[HISS] m-HfO2, O_i defect, total magnetic moment 0 μB for q = 0 and 1 μB for q = -1 (remark: a lower electronic state was found; one charge is never the lowest (negative U); such values missed their lab check): vertical photoionization energy (electron release from charge -1) = 6.53 eV